Calculated properties

| Compound | Case | Method | Remark | Result |
|---|---|---|---|---|
| amorphous In-Ga-Zn-O (In:Ga:Zn = 10:1:1) | O atom (bonded to 4 In; 2.97 Å from the defect) at an O vacancy (charge 0; the missing O was bonded to 3 In; nearest metals In at 2.1 Å, In at 2.2 Å, In at 2.8 Å, In at 3.6 Å and In at 3.6 Å) | r2SCAN meta-GGA | not checked against measurements; a learned potential made the glass; it may ionize in a larger cell; includes a lasting rearrangement of the glass; with the core hole its sign may differ | O 1s XPS binding energy shift (initial-state approximation) referenced to the mean of all O sites in the defect-free film 0.34 eV; O 1s BE shift (initial state only, same atom, defective minus pristine) 0.15 eV |
| OH-terminated monoclinic ZrO₂(1̄11) (4.5 bridging OH nm⁻²) | band of the bend of OH bonded to Hf and two Zr (the lower in wavenumber of 2 such; one mode per cell) at the reacting site after the step O-H* + O-HfCl3* → (O)2HfCl2* + HCl (earlier: HfCl4 binds at O-H and loses Cl as HCl), supercell cross-section 1.3 nm² | rev-vdW-DF2 | such values missed their lab check in r2SCAN+rVV10; the product may have lower forms | harmonic vibrational frequency 586 1/cm |
| monoclinic HfO2 | Tc on Hf's site, charge 0, spin 3/2, about C1 symmetry, nucleus: Tc with 6 O at 1.93 to 2.16 Å, part of the defect and with the most spin | r2SCAN on HSE06 geometries | - | spin density integrated over the atom's Voronoi cell 2.389 electrons |
| ferroelectric o-phase (Pca21) Hf₀.₅Zr₀.₅O₂ (001) layer between two grounded Ti-terminated TiN (111) contacts | 8 cation planes thick, ordered alloy, rock-salt TiN strained to fit the film, abrupt single-domain model, polarization counted from cubic fluorite, with Sc in place of all the outermost cations and 1/2 O removed for each outermost cation at its top interface, polarized away from the top interface | r2SCAN+rVV10 | the same calculation in HSE06 missed its lab check; the film became distorted at an interface | electron Schottky barrier height with polarization pointing away from the interface 1.97 eV; n-type SBH (polarization into the interface) 0.39 eV; p-type Schottky barrier with polarisation pointing away from the interface 2.62 eV; hole barrier height for polarization directed toward the interface 4.20 eV |